Simulation summary

pair of adjacent S vacancies in the same plane of a freestanding puckered SnS monolayer by hybrid DFT (HSE06) (remark: the same atoms are lower as another defect; such sites, shapes and spins missed their lab check) -> total spin moment, charge state +2 0.0 μ_B, total spin moment, charge state +1 1 μ_B, total spin moment, charge state 0 0.0 μ_B, total spin moment, charge state -1 1 μ_B, total spin moment, charge state -2 0.0 μ_B
near-interface oxygen vacancy in a-HfO2/a-InGa3Zn2O8, 4.2 Å from interface 2 in a-HfO2, coordinated by 3 Hf by hybrid DFT (HSE06) (remark: one site in one model) -> total spin moment in charge state +2 0.00 μ_B, d(Hf–Hf), shortest across the vacancy in the +2 charge state 3.49 angstrom
interfacial Si dangling bond with two Si and one Ge neighbours at HfO2/SiO2 on Si0.5Ge0.5(001) coherently strained to Si, 0.6 Å deep in Si0.5Ge0.5 from interface 4, the bottom (001) face of Si0.5Ge0.5 in contact with SiO2 by hybrid DFT (HSE06) (remark: one site in one model) -> total spin moment in charge state +1 0.00 μ_B, distance from the Si atom to its nearest bonded neighbour, Si, charge state +1 2.275 angstrom, IAO partial charge on Si (charge state +1) 0.15 e
an O vacancy with added N near the interface of SiO2 on Si0.5Ge0.5(001) strained to Si, 0.3 Å into the Si0.5Ge0.5 from interface 1 by hybrid DFT (HSE06) (remark: one site in one model) -> total spin moment in charge state 0 1 μ_B, shortest bond length of the N atom, to Si, charge state 0 1.629 angstrom, IAO partial charge on N (charge state 0) -1.02 e, largest atomic Hirshfeld spin population, on N, charge state 0 0.22 μ_B
O vacancy with added F near the amorphous SiO2/amorphous InGaZnO4 interface (model 2), at a depth of 0.5 Å in amorphous SiO2 from interface 2 by hybrid DFT (HSE06) (remark: one site in one model) -> total spin moment in charge state +1 0.00 μ_B, shortest bond length of the F atom, to Si, charge state +1 1.647 angstrom, IAO partial charge on F (charge state +1) -0.58 e
interstitial C near the interface of SiO2 with the ±c faces of 4H-SiC, SiO2/4H-SiC interface #2 (C-face, (000-1)), 2.2 Å on the amorphous SiO2 side, neighbours 2 O + 1 Si for q = +2 and 1 O + 2 Si for q = -2 by hybrid DFT (HSE06) (remark: one site in one model) -> total spin moment in charge state +2 0.00 μ_B, shortest bond length of the C atom, to O, charge state +2 1.263 angstrom, IAO partial charge on C (charge state +2) 0.35 e
near-interfacial V_Si center in a SiO2-on-Si(110) stack, 6.7 Å on the Si side of interface 1, site bonded to 4 Si atoms by hybrid DFT (HSE06) (remark: one site in one model) -> total spin moment in charge state +1 1 μ_B, d(Si–Si), shortest across the vacancy in the +1 charge state 2.86 angstrom, largest atomic Hirshfeld spin population, on Si, charge state +1 0.43 μ_B
near-interface oxygen vacancy in a-HfO2/a-InGaZn4O7, d = 2.0 Å from interface 2 into a-InGaZn4O7, first shell 1 Ga / 1 In / 2 Zn by hybrid DFT (HSE06) (remark: one site in one model) -> total spin moment in charge state +1 1 μ_B, minimum Ga-Zn distance across the vacancy (q = +1) 2.99 angstrom, largest atomic Hirshfeld spin population, on Ga, charge state +1 0.36 μ_B
interstitial H near the interface of pseudomorphic Si on Si0.75Ge0.25(001), 1.3 Å on the Si side of interface 1, coordinated by 2 Si at charge +1 and by 1 Si at charge -1 by hybrid DFT (HSE06) (remark: one site in one model) -> total spin moment in charge state -1 0.00 μ_B, shortest bond length of the H atom, to Si, charge state -1 1.698 angstrom, IAO partial charge on H (charge state -1) -0.24 e
Ru on Mo's site in free-standing monolayer 2H-MoS2 by hybrid DFT (HSE06) (remark: such sites, shapes and spins missed their lab check) -> total spin moment, charge state 0 0.0 μ_B, d_min(Ru–S) in charge state 0 2.30 angstrom, Bader (QTAIM) charge of the Ru atom, q = 0 0.56 e, total spin moment, charge state -1 1 μ_B, d_min(Ru–S) in charge state -1 2.31 angstrom, Bader (QTAIM) charge of the Ru atom, q = -1 0.60 e
V_O–N complex near the a-Al2O3/a-InGa3Zn2O8 interface, at a depth of 4.9 Å in amorphous InGa3Zn2O8 from interface 1 by hybrid DFT (HSE06) (remark: one site in one model) -> total spin moment in charge state +3 0.00 μ_B, shortest bond length of the N atom, to O, charge state +3 1.201 angstrom, IAO partial charge on N (charge state +3) -0.07 e
an O vacancy near the interface of amorphous HfO2 on monolayer WS2, 5.2 Å into the amorphous HfO2 from interface 1, at a site bonded to 4 Hf by HSE06+D3(BJ) (remark: one site in one model) -> total spin moment in charge state 0 0.00 μ_B, d(Hf–Hf), shortest across the vacancy in the 0 charge state 3.21 angstrom
an O vacancy with added 2 H near the interface of amorphous Al2O3 on amorphous SiO2, 1.2 Å into the amorphous Al2O3 from interface 1 by hybrid DFT (HSE06) (remark: one site in one model; the passivant doesn't stay bonded at the defect) -> total spin moment in charge state +4 0.00 μ_B
(O2)_Se defect in isolated 1L 1T-HfSe2 by hybrid DFT (HSE06) (remark: the same atoms are lower as another defect; a carrier spreads over the cell; such sites, shapes and spins missed their lab check) -> total spin moment, charge state -1 1 μ_B
Rh substitutional at the Pt site of freestanding single-layer 1T-PtSe2 by hybrid DFT (HSE06) (remark: such sites, shapes and spins missed their lab check) -> total spin moment, charge state +1 2 μ_B, total spin moment, charge state 0 1 μ_B, d_min(Rh–Se) in charge state 0 2.49 angstrom, Bader (QTAIM) charge of the Rh atom, q = 0 0.29 e, total spin moment, charge state -1 0.0 μ_B, d_min(Rh–Se) in charge state -1 2.48 angstrom
N dangling bond (backed by two Si) with added H near the interface of SiO2 on Si3N4, at a depth of 5.1 Å in amorphous Si3N4 from interface 1 by hybrid DFT (HSE06) (remark: one site in one model) -> total spin moment in charge state 0 0.00 μ_B
V_O + 2 H near the a-HfO2/a-InGaZnO4 interface, at a depth of 6.3 Å in amorphous InGaZnO4 from interface 1 by hybrid DFT (HSE06) (remark: one site in one model; the passivant doesn't stay bonded at the defect) -> total spin moment in charge state +4 0.00 μ_B
Si dangling bond (backed by two Si and one O) with P in place of the Si near the interface of Al2O3 on Si(001), 0.6 Å from the bottom Al2O3/Si(001) interface (interface 2), on the Si side by hybrid DFT (HSE06) (remark: one site in one model) -> total spin moment in charge state -2 0.00 μ_B, shortest bond length of the P atom, to Si, charge state -2 2.212 angstrom, IAO partial charge on P (charge state -2) -0.49 e
isolated O adatom on an unsupported InSe monolayer by hybrid DFT (HSE06) (remark: the same atoms are lower as another defect; such sites, shapes and spins missed their lab check) -> total spin moment, charge state +2 0.0 μ_B, d_min(O–Se) in charge state +2 1.79 angstrom, z(O) − z(outer atomic plane), charge state q = +2 0.83 angstrom, Bader (QTAIM) charge of the O atom, q = +2 -1.05 e, total spin moment, charge state +1 1 μ_B, d_min(O–Se) in charge state +1 1.74 angstrom
V_O + 2 H near the a-Al2O3/a-In3GaZn2O8 interface, at a depth of 0.4 Å in amorphous In3GaZn2O8 from interface 1 by hybrid DFT (HSE06) (remark: one site in one model; the passivant doesn't stay bonded at the defect) -> total spin moment in charge state +4 0.00 μ_B
interstitial H near the interface of pseudomorphic Si0.5Ge0.5 on Si(001), site 7.4 Å into the Si0.5Ge0.5 layer from interface 1, +1 charge state bonded to 1 Ge + 1 Si, -1 charge state bonded to 1 Si by hybrid DFT (HSE06) (remark: one site in one model) -> total spin moment in charge state 0 1 μ_B, shortest bond length of the H atom, to Si, charge state 0 1.593 angstrom, IAO partial charge on H (charge state 0) -0.10 e, largest atomic Hirshfeld spin population, on Ge, charge state 0 0.21 μ_B
an O vacancy with added 2 H near the interface of amorphous Al2O3 on bixbyite In2O3(001), 0.1 Å into the amorphous Al2O3 from interface 1 by hybrid DFT (HSE06) (remark: one site in one model) -> total spin moment in charge state 0 0.00 μ_B
C adatom on a freestanding h-BN monolayer by hybrid DFT (HSE06) (remark: such sites, shapes and spins missed their lab check) -> total spin moment, charge state +1 1 μ_B, d_min(C–N) in charge state +1 1.39 angstrom, Bader (QTAIM) charge of the C atom, q = +1 0.44 e, total spin moment, charge state 0 2 μ_B, d_min(C–N) in charge state 0 1.57 angstrom, Bader (QTAIM) charge of the C atom, q = 0 -0.23 e
a Ge vacancy near the interface of SiO2 on Si0.75Ge0.25(001) strained to Si, 2.1 Å into the Si0.75Ge0.25 from interface 1, at a site bonded to 1 Ge + 3 Si by hybrid DFT (HSE06) (remark: one site in one model) -> total spin moment in charge state +1 1 μ_B, minimum Si-Ge distance across the vacancy (q = +1) 2.48 angstrom, largest atomic Hirshfeld spin population, on Si, charge state +1 0.49 μ_B
one Br atom on free-standing monolayer h-BN with a four-atom hole (one N and its three neighbours) whose 6 rim atoms are replaced by O, permeation TS by RPBE-D3(0) on r2SCAN+rVV10 geometries -> net spin magnetisation 1 μ_B
W on S's site in free-standing monolayer WSSe (Janus 2H) by hybrid DFT (HSE06) (remark: such sites, shapes and spins missed their lab check) -> total spin moment, charge state +2 0.0 μ_B, total spin moment, charge state +1 1 μ_B, total spin moment, charge state 0 2 μ_B, total spin moment, charge state -1 3 μ_B
near-interface oxygen vacancy in a-Al2O3/a-InGaZnO4, 3.2 Å from interface 1 in a-Al2O3, coordinated by 4 Al by hybrid DFT (HSE06) (remark: one site in one model) -> total spin moment in charge state 0 0.00 μ_B, d(Al–Al), shortest across the vacancy in the 0 charge state 2.68 angstrom
an extra Mo atom in silicon-rich hydrogenated amorphous silicon nitride (SiN:H) with 13% H, charge +2, mean over cells' lowest sites by DFT (r2SCAN) (remark: the glass is a bond-switching model) -> M_tot 0 μ_B
one H atom on free-standing pristine graphene, at the transition state for passing through by RPBE-D3(0) on r2SCAN+rVV10 geometries (remark: the spin state depends on the k-mesh) -> net spin magnetisation 0.00 μ_B
Ni_Mo in free-standing monolayer 2H-MoTe2 by hybrid DFT (HSE06) (remark: the spin is unsure; may be a broken-symmetry spin state; such sites, shapes and spins missed their lab check) -> total spin moment, charge state +2 0.0 μ_B, total spin moment, charge state 0 2 μ_B
V_O–N complex near the a-HfO2/a-In3GaZn2O8 interface, at a depth of 0.1 Å in amorphous HfO2 from interface 1 by hybrid DFT (HSE06) (remark: one site in one model) -> total spin moment in charge state +3 0.00 μ_B, shortest bond length of the N atom, to O, charge state +3 1.406 angstrom, IAO partial charge on N (charge state +3) -0.15 e
O_Se in free-standing puckered monolayer SnSe by hybrid DFT (HSE06) (remark: such sites, shapes and spins missed their lab check) -> total spin moment, charge state -2 0.0 μ_B, d_min(O–Sn) in charge state -2 2.07 angstrom, Bader (QTAIM) charge of the O atom, q = -2 -1.35 e